Rh4InSn6 (I-42m), (100) surface, 10.3 Å film by WC → work function 4.52 eV
Zn₂HgS₂Se (#160) by DFT (PBEsol) → shear modulus (Hill average) 23.59 GPa, Young's modulus (Hill average) 63.11 GPa, elastic constant C11 91.86 GPa, elastic constant C12 47.31 GPa, elastic constant C13 45.05 GPa, elastic constant C33 130.1 GPa
Co3Cu2 (Cm), neutral N interstitial, 30-atom cell, Cu-rich by r2SCAN+rVV10 (remark: doubtful: it includes the strain energy of another functional's geometry) → formation energy 0.52 eV
AlAu₄Ba₂Ge₃ (#115) by WC → density of states within about 0.4 eV of the Fermi level 0.441 states/eV per atom
GeTe, sheet by DFT (r2SCAN) (remark: doubtful) → ionization energy 5.60 eV
Sc2GaAl2N5 (Imm2), neutral N interstitial, 50-atom cell, from the pure elements by DFT (PBEsol) → formation energy 1.88 eV
Au₂CuTe₄ (#12), (001) face, thickness t = 12.1 Å by DFT (PBEsol) → mean distance to the nearest neighbour 2.722 Å, distance between the film's outermost nuclei 9.514 Å, shortest distance between two atoms 2.650 Å
Ga₂BaGe₂ (#63), neutral barium vacancy (VBa), 30-atom simulation cell, with respect to the elemental phases by hybrid DFT (HSE06) (remark: doubtful: it includes the strain energy of another functional's geometry) → formation energy 2.95 eV
Al₂RhLa (#63), (110) face, thickness t = 11.8 Å by r2SCAN+SOC → work function 4.33 eV
B2 NiAl (Pm-3m) by r2SCAN-L → density of states within about 0.4 eV of the Fermi level 0.435 states/eV per atom
PdTe₂O₅ (#15), neutral native oxygen interstitial (Oᵢ), 32-atom simulation cell, with respect to the elemental phases by SevenNet-l3i5 (machine-learned potential) → formation energy 0.50 eV
Al₃GaSb₄ (#121), neutral antimony vacancy (VSb), 32-site supercell by mTASK → calculated widest gap near the Fermi level 0.359 eV, calculated gap between filled and empty levels 0.000 eV
AlInN₂ (#160) by hybrid DFT (HSE06) → calculated widest gap near the Fermi level 1.628 eV, calculated gap between filled and empty levels 1.628 eV; vs expt.: Al0.5In0.5N (alloy, wurtzite, P63mc): optical gap 2.56 eV (film, sputtered on sapphire, degenerate n-type 10^20-10^21 cm-3, Burstein-Moss shifted)
TlSbTeO₆ (#149), (112̄0) face, thickness t = 5.3 Å by DFT (r2SCAN) → mean distance to the nearest neighbour 1.934 Å, distance between the film's outermost nuclei 5.168 Å, shortest distance between two atoms 1.793 Å
BiGd₆O₁₂ (#148), neutral copper in an interstitial position (Cuᵢ), 38-site supercell by hybrid DFT (HSE06) (remark: doubtful) → net spin moment of the cell 83 μB, largest spin moment on one atom 6.843 μB
Bi₂In₂S₂SeTe₃ (#44) by DFT (r2SCAN) (remark: doubtful: the cell and its end members may not have kept one structure) → energy of mixing from In4S2SeTe3 and Bi4S2SeTe3 in the Imm2 structure 15.62 meV/atom